Calculated properties

amorphous form of ZrF4, reaction Zr(CO)2* + 4 F* → Zr vacancy + ZrF4(CO)2(g) at a top Zr atom (originally bonded to 6 F), 1.39 nm² surface cell | r2SCAN+rVV10 (remark: not checked against measurements; one site of one small amorphous model) | desorption energy of the volatile etch product 3.13 eV
CaF2(111), reaction Ca(OCH3)* + F* → Ca vacancy + CaF(OCH3)(g) at a top Ca atom (originally bonded to 7 F), 1.52 nm² cell | HSE06-D3(BJ)//r2SCAN+rVV10 (remark: not checked against measurements) | desorption energy of the volatile etch product 6.38 eV
alpha-AlF3(11-20), reaction Al(TMEDA)* + 3 F* → Al vacancy + AlF3(TMEDA)(g) (TMEDA = tetramethylethylenediamine) at a top Al atom (originally bonded to 5 F), 1.39 nm² surface cell | ωB97M-V//r2SCAN+rVV10 (remark: not checked against measurements) | desorption energy of the volatile etch product 4.96 eV
SrF2(111) facet, reaction Sr(CO)2* + 2 F* → Sr vacancy + SrF2(CO)2(g) at a top Sr atom (originally bonded to 7 F), 1.29 nm² surface cell | HSE06-D3(BJ)//r2SCAN+rVV10 (remark: not checked against measurements; a state may be metastable) | desorption energy of the volatile etch product 4.64 eV